Within DFT-r2SCAN, Tm<sub>2</sub>Cu<sub>2</sub>O<sub>5</sub> [Pna2<sub>1</sub>, orthorhombic] is found to have an electron effective mass m* of 9.50 m_0.

PbBiCu<sub>4</sub>FeS<sub>6</sub> [Pmc2<sub>1</sub>, orthorhombic] was studied in DFT-r2SCAN, where its electron effective mass m* equals 6.50 m_0.

LiLaZr<sub>2</sub>N<sub>4</sub> [Cmcm, orthorhombic] was studied in DFT-r2SCAN, where its average Li Bader charge equals 0.83 e, its average La Bader charge equals 1.87 e, its average Zr Bader charge equals 2.31 e and its average N Bader charge equals -1.83 e.

YZr<sub>4</sub>O<sub>9</sub> [P1, triclinic] was studied in DFT-r2SCAN, where its conduction-band density-of-states effective mass equals 2.3 m_0, its N<sub>c</sub> at 300 K equals 9e+19 cm^-3, its gap to the next-higher conduction band in the same spin channel equals 0.21 eV, its ΔE from CBM to opposite-spin CBM equals 0.06 eV, its effective hole mass equals 4.4 m_0 and its hole density-of-states effective mass equals 3.3 m_0.

Zn<sub>2</sub>Pt<sub>3</sub>O<sub>8</sub> [C2/m, monoclinic] was studied in DFT-r2SCAN, where its conduction-band density-of-states effective mass equals 2.4 m_0, its N<sub>c</sub> at 300 K equals 9.4e+19 cm^-3, its energy of the next conduction band above the lowest one equals 0.67 eV, its effective hole mass equals 1.7 m_0, its hole density-of-states effective mass equals 1.9 m_0 and its N<sub>V</sub> (300 K) equals 6.7e+19 cm^-3.

Within r²SCAN+U, Na<sub>2</sub>CaNpF<sub>8</sub> [I-4m2, tetragonal] is found to have a magnitude of the spin contribution to the neptunium magnetic moment in the presence of SOC of 2.52 μ_B and a net spin magnetisation including spin-orbit coupling of 2.88 μB per formula unit.

Hf<sub>2</sub>Rh<sub>2</sub>Au [P4/mbm, tetragonal] was studied in DFT-r2SCAN, where its plasma frequency ω<sub>p</sub> equals 3.52 eV, its root-mean-square Fermi velocity equals 3.70 ×10⁵ m/s, its figure of merit ρ<sub>0λ</sub> equals 16.3 ×10⁻¹⁶ Ω m², its min. plasma freq. equals 2.70 eV, its largest principal value of ω<sub>p</sub> equals 3.87 eV and its electrical resistivity times electron mean free path (ρ·λ) for transport along the best axis equals 14.1 ×10⁻¹⁶ Ω m².

Within DFT-r2SCAN, Y2NiIrAl [Imm2] is found to have an ε<sub>2</sub> at 0.5 eV excluding the intraband (Drude) term of 50, an ε<sub>2</sub> at 0.75 eV excluding the intraband (Drude) term of 44, an ε<sub>2</sub> at 1 eV excluding the intraband (Drude) term of 27, an ε<sub>2</sub> at 1.25 eV excluding the intraband (Drude) term of 23, an ε<sub>2</sub> at 1.5 eV excluding the intraband (Drude) term of 20 and an ε<sub>2</sub> at 2 eV excluding the intraband (Drude) term of 16.